According to HSE06, N on the P site paired with a P vacancy in zinc-blende GaP in F-43m, cubic (charge 0, spin 1/2, about C1 symmetry, nucleus: P with 4 Ga at 2.35 to 2.45 Å, 2.45 Å from the atom with the most spin) (remark: this charge is never the stable one; the isotropic part lacks core polarization) has a ³¹P principal hyperfine coupling constant (smallest in magnitude) of 135 MHz, a ³¹P principal hyperfine coupling constant (intermediate in magnitude) of 138 MHz and a ³¹P HFC Azz (principal value of largest magnitude) of 190 MHz.
At the HSE06 level, a H interstitial in zinc-blende InP (charge 0, spin 1/2, about C3v symmetry, nucleus: P with 1 H at 1.46 Å and 3 In at 2.57 Å, 3.02 Å from the atom with the most spin) (remark: this charge is never the stable one; the isotropic part lacks core polarization) shows a ³¹P principal hyperfine coupling constant (smallest in magnitude) of 253 MHz, a ³¹P principal hyperfine coupling constant (intermediate in magnitude) of 301 MHz and a ³¹P HFC Azz (principal value of largest magnitude) of 301 MHz.